r2SCAN+rVV10 run on TaO2(100) (P42/mnm) on an AlSb(111)B (F-43m) substrate finished: shortest distance across the interface = 1.79 Å, interface dipole (ID) = -0.234 eV
r2SCAN+rVV10 run on HfO2(100) (Pca21) on a Zr3GeO8(001) (I-42m) substrate finished: ideal work of separation (W_sep) = 3.40 J m-2, shortest distance across the interface = 2.13 Å, interface dipole (ID) = 0.184 eV
DFT-r2SCAN run on Al3Pt/a-HfSiO4 gate stack (remark: a learned potential made the glass) finished: Φm,vac (separated metal slab) = 4.17 eV, unrelaxed interfacial separation energy per unit area = 1.25 J m-2
r2SCAN+rVV10 run on W(110) (Pm-3n) on a Nb3Pt(110) (Pm-3n) substrate, fit 3 finished: ideal work of separation (W_sep) = 7.30 J m-2, shortest distance across the interface = 2.56 Å, ΔΦ (W relative to Nb3Pt) = 0.601 eV
r2SCAN+rVV10 run on In(110) (I4/mmm) on an In2O3(100) (Ia-3) substrate finished: shortest distance across the interface = 2.11 Å
r2SCAN+rVV10 with HSE06 band edges run on P41212 SiO2(001) on P21/c TaON(100) finished: valence band offset ΔEv (positive if lower in TaON) = -1.62 eV, conduction band offset ΔEc (positive if lower in TaON) = 2.86 eV
r2SCAN+rVV10 run on NaCl(100) (Fm-3m) on a ZnSe(110) (F-43m) substrate, fit 2 finished: ideal work of separation (W_sep) = 0.295 J m-2, shortest distance across the interface = 2.58 Å, interface dipole (ID) = -1.01 eV
r2SCAN+rVV10 with HSE06 band edges run on SnO(001) (P4/nmm) on top of Se(10-10) (P3121) finished: valence band offset ΔEv (positive if lower in Se) = 0.933 eV, conduction band offset ΔEc (positive if lower in Se) = -0.400 eV
DFT-PBEsol run on Er2Ir6B (space group Fm-3m) finished: formation energy per atom = -0.70 eV/atom
DFT-HSE06 run on Ca2HfGeO6 (space group R3) finished: theoretical Eg (direct) = 5.84 eV, bandgap calculated with spin–orbit coupling (SOC) = 5.68 eV
r2SCAN+rVV10 with HSE06 band edges run on F-43m ZnS(100) on R-3m CdCN2(01-12) finished: valence band offset ΔEv (positive if lower in CdCN2) = 0.265 eV, conduction band offset ΔEc (positive if lower in CdCN2) = 0.0715 eV
r2SCAN+rVV10 run on Fm-3m Ca(100) on Fm-3m Co2FeAl(100), fit 3 finished: ideal work of separation (W_sep) = 1.89 J m-2, shortest distance across the interface = 2.91 Å, ΔΦ (Ca relative to Co2FeAl) = -1.37 eV